DFT results

Task: estimate the r2SCAN+SOC result for a neutral missing lanthanum atom (VLa) in Au2LaGe2 (I4/mmm) (25-atom supercell).
Answer: density of states within about 0.4 eV of the Fermi level 0.327 states/eV per atom

Task: estimate the r²SCAN result for nickel incorporated on the tungsten sublattice (NiW) (6-fold site) in W2As3 (C2/m) (1-in-12 replacement).
Answer: density of states within about 0.4 eV of the Fermi level 0.363 states/eV per atom

Task: estimate the r²SCAN result for a neutral missing arsenic atom (VAs) in In4N2AsSb (Pmm2) (32-atom supercell).
Answer: density of states within about 0.4 eV of the Fermi level 0.153 states/eV per atom

Q: What does DFT-LDA give for In substituting for Ir (8-fold site) in Ti2FeIr2PdAl2 (P-4m2) (1 in 8)?
A: The density of states within about 0.4 eV of the Fermi level is 0.557 states/eV per atom, the spin polarisation near the Fermi level is 24.92 %, the net spin moment of the cell is 2.667 μB and the largest spin moment on one atom is 0.965 μB.

Task: estimate the BLYP result for iridium incorporated on the iron sublattice (IrFe) (6-fold site) in Fe3O4 (I41/amd) (1-in-12 replacement).
Answer: density of states within about 0.4 eV of the Fermi level 0.856 states/eV per atom, spin polarisation near the Fermi level -39.56 %, net spin moment of the cell 49.64 μB and largest spin moment on one atom 3.900 μB

Task: estimate the HSE result for AuMoTi2 (Fm-3m).
Answer: density of states within about 0.4 eV of the Fermi level 0.682 states/eV per atom

Task: estimate the r²SCAN result for a neutral Nb-on-Ta antisite in TaNbW6 (P4/mmm) (32-atom cell).
Answer: density of states within about 0.4 eV of the Fermi level 0.389 states/eV per atom

Q: What does GGA-PBEsol give for a neutral Zn vacancy in Ag9Zn2Ga (P4/mmm) (24-atom cell)?
A: The density of states within about 0.4 eV of the Fermi level is 0.297 states/eV per atom.

Task: estimate the optB88-vdW result for Rh5SiGe2 (Pmc21).
Answer: density of states within about 0.4 eV of the Fermi level 0.512 states/eV per atom

Task: estimate the HSE result for a neutral missing phosphorus atom (VP) in Zn3BaP3 (Pm-3n) (28-atom supercell).
Answer: density of states within about 0.4 eV of the Fermi level 0.189 states/eV per atom

Q: What does optB88-vdW give for indium incorporated on the tin sublattice (InSn) in SnIr2LaSb (Cmme) (1-in-6 replacement)?
A: The density of states within about 0.4 eV of the Fermi level is 0.636 states/eV per atom.

Q: What does r²SCAN give for ruthenium incorporated on the cobalt sublattice (RuCo) in InAgAu2Co (P3m1) (1-in-6 replacement)?
A: The density of states within about 0.4 eV of the Fermi level is 0.435 states/eV per atom, the spin polarisation near the Fermi level is -20.84 % and the largest spin moment on one atom is 1.995 μB.

Task: estimate the DFT-LDA result for a neutral missing silicon atom (VSi) (site 1 of 6) in SnSi3C (R3m) (40-atom supercell).
Answer: density of states within about 0.4 eV of the Fermi level 0.179 states/eV per atom

Q: What does r²SCAN give for a neutral missing lanthanum atom (VLa) in Ga2YLa (P4/mmm) (32-atom supercell)?
A: The density of states within about 0.4 eV of the Fermi level is 0.539 states/eV per atom.

Q: What does HISS give for potassium incorporated on the yttrium sublattice (KY) in AlB2-type YB2 (1-in-8 replacement)?
A: The density of states within about 0.4 eV of the Fermi level is 0.213 states/eV per atom.

Q: What does r²SCAN give for InCo8Zr3 (P3m1)?
A: The density of states within about 0.4 eV of the Fermi level is 0.984 states/eV per atom, the spin polarisation near the Fermi level is -43.86 % and the largest spin moment on one atom is 1.545 μB.

Q: What does r²SCAN give for iridium incorporated on the platinum sublattice (IrPt) (site 2 of 2) in Ga2Pt2FeMnTi2 (P-4m2) (1-in-8 replacement)?
A: The density of states within about 0.4 eV of the Fermi level is 0.666 states/eV per atom, the spin polarisation near the Fermi level is -21.36 %, the net spin moment of the cell is 21.1 μB and the largest spin moment on one atom is 3.967 μB.

Q: What does OFR2 give for CuCo7 (R-3m)?
A: The density of states within about 0.4 eV of the Fermi level is 0.968 states/eV per atom, the spin polarisation near the Fermi level is -68.79 % and the largest spin moment on one atom is 1.739 μB.

Task: estimate the r²SCAN result for zinc incorporated on the magnesium sublattice (ZnMg) in MgCaBa (C2/m) (1-in-12 replacement) (remark: doubtful: the average over energy may be far from the value at the Fermi level itself, and can even change the other way).
Answer: density of states within about 0.4 eV of the Fermi level 1.160 states/eV per atom

Q: What does HSE give for Pd2Ta5 (I4/mmm)?
A: The density of states within about 0.4 eV of the Fermi level is 0.671 states/eV per atom.

Task: estimate the HSE result for ZnAuZr2 (P4/mmm).
Answer: density of states within about 0.4 eV of the Fermi level 0.737 states/eV per atom

Task: estimate the HSE result for Zr substituting for Y in LaYRu2Si2 (P4mm) (1 in 4).
Answer: density of states within about 0.4 eV of the Fermi level 0.469 states/eV per atom

Task: estimate the GGA-PBEsol result for Ti4C3S (P63/mmc).
Answer: density of states within about 0.4 eV of the Fermi level 0.266 states/eV per atom

Q: What does GGA-PBEsol give for CuUCsSe3 (Cmcm)?
A: The density of states within about 0.4 eV of the Fermi level is 0.997 states/eV per atom, the spin polarisation near the Fermi level is 98.39 % and the largest spin moment on one atom is 1.875 μB.